crystal	space group	system	functional	remark	result
Pd4In3	R-3	tin substituting for indium, 1 in every 12 substituted	LDA	-	mean density of states in a window of roughly ±0.4 eV centred on EF 0.352 states/eV per atom
FeRhAl2	P4/mmm	(110) surface plane, 8.2 Å thick layer	PBEsol	-	E_surf 2.37 J/m^2
AuAg2GeSe4	I-4	antimony substituting for silver (site 2 of 2), 1 in every 8 substituted	HSE06	-	energy of substitution -0.60 eV
Hf3Si2	P4/mbm	(100) surface plane, 10.5 Å thick layer	PBEsol	-	mean density of states in a window of roughly ±0.2 eV centred on EF 0.865 states/eV per atom
InGa5TeSeS4	Cm	-	r2SCAN+D3(BJ)	-	atomic volume 24.5 Å³/atom
ordered Sr0.8Ca0.2O	I4/m	-	DD-PBE0	-	computed largest energy gap near the Fermi level 5.887 eV; computed energy of the lowest unoccupied state relative to the highest occupied state 5.887 eV
In4GaAsSb4	R3m	(11-20) surface plane, 9.0 Å thick layer	PET-OMAD-S (machine-learned potential)	-	E_surf 0.42 J/m^2
La2Pd3ZnSn4	C222	platinum substituting for palladium (5-fold site), 1 in every 9 substituted	PBEsol	-	lattice parameter a 6.348 Å; b-axis lattice constant 6.358 Å; unit cell dimension c 10.99 Å; average distance from the dopant site to its 5 nearest neighbors 2.672 Å; atomic volume change ΔΩ/Ω0 0.051 %
NiCr2TiO6	R3	zirconium substituting for titanium, 1 in every 4 substituted	Hartree-Fock	-	total spin magnetic moment of the cell 16 μB; maximum site-projected spin moment 2.750 μB
Sr2Cu	I4/mcm	-	PBEsol	-	bulk modulus B 23 GPa
AgSn4	P4/nbm	(101) surface plane, 8.8 Å thick layer	SOGGA	doubtful	mean density of states in a window of roughly ±0.2 eV centred on EF 0.384 states/eV per atom
Mn2CoSb	F-43m	(110) surface plane, 8.3 Å thick layer	PBEsol	doubtful	E_surf 1.62 J/m^2
IrRhZnSi	F-43m	(110) surface plane, 6.3 Å thick layer	r²SCAN	doubtful	mean density of states in a window of roughly ±0.2 eV centred on EF 0.453 states/eV per atom
Ti3Ta4NbC4	P3m1	tungsten substituting for niobium, 1 in every 4 substituted	r²SCAN	-	mean density of states in a window of roughly ±0.4 eV centred on EF 0.569 states/eV per atom
Ti7Co6	R-3m	-	PBEsol	-	mean density of states in a window of roughly ±0.4 eV centred on EF 1.113 states/eV per atom; shear modulus (VRH average) 67.86 GPa; E_VRH 181.3 GPa; stiffness matrix element C11 323.6 GPa; stiffness matrix element C12 98.98 GPa; stiffness matrix element C13 135.1 GPa
ordered Ta0.375Nb0.625P	Cm	neutral phosphorus vacancy (site 4 of 8), relative to the pure elements, supercell of 32 atoms	rMS-RPBEl	doubtful: it includes the strain energy of another functional's geometry	defect formation enthalpy ΔHf 4.28 eV
Hf2Pt2Se5Te3	Pm	-	r2SCAN+D3(BJ)	-	mean density of states in a window of roughly ±0.4 eV centred on EF 0.198 states/eV per atom
In4GaAs2Sb3	Imm2	(010) surface plane, 8.9 Å thick layer	PBEsol	-	E_surf 0.47 J/m^2
Ge5Si4C	R3m	(11-20) surface plane, 7.6 Å thick layer	HSE06	-	electron affinity (EA) 4.59 eV
Ta2Fe3Ni	R-3m	W substituting for Ta, 1 in 8	PBEsol	-	lattice parameter a 4.686 Å; unit cell dimension c 11.75 Å; average distance from the dopant site to its 16 nearest neighbors 2.787 Å; atomic volume change ΔΩ/Ω0 -0.600 %
ScPd7Ge2	I4/mmm	(100) surface plane, 8.0 Å thick layer	r2SCAN+SOC	-	mean density of states in a window of roughly ±0.2 eV centred on EF 0.370 states/eV per atom
BaSr2RuO5	Imm2	-	HSE06	-	total magnetic moment per atom 0.04 μ_B/atom
Ba2Ir2BGe2	C2/m	neutral antisite boron on the iridium sublattice, relative to the pure elements, supercell of 28 atoms	MACE-MPA-0 (machine-learned potential)	-	defect formation enthalpy ΔHf 2.30 eV
RuZnSn4	I4/mcm	neutral Zn-on-Sn antisite, 24-atom cell	HSE03	doubtful	mean density of states in a window of roughly ±0.4 eV centred on EF 0.189 states/eV per atom